At the DFT (PBE) level, CrW₃ [Fm3̄m] shows a νH of 0.295, an aggregate compressional wave velocity VP of 5.318 km s⁻¹, a transverse sound velocity vt of the polycrystalline aggregate of 2.866 km s⁻¹ and a ΘD (elastic) of 385.4 K.